Computed values

| compound | case | method | remark | O K-edge XAS peak cross-section (1st of 2 peaks) [Mb] | O K-edge XANES peak height (absolute cross section, 2nd of 2 peaks) [Mb] |
|---|---|---|---|---|---|
| InGaZnO4 in a low-density amorphous state at 4.75 g/cm³ | O atom (of a hydroxyl; neighbours Zn at 2.09 Å (which has 4 O), Zn at 2.11 Å (4 O), In at 2.26 Å (6 O); H at 0.975 Å; 0.98 Å from the defect) at interstitial H (charge +1; as a hydroxyl; nearest metals Zn at 2.4 Å, In at 2.5 Å, Zn at 2.6 Å, Ga at 3.3 Å and Ga at 3.7 Å), 1 eV broadening, energy scale calibrated to ZnO's measured peak | r2SCAN with half a core hole | not checked against measurements; a learned potential made the glass | 1.39 | 0.85 |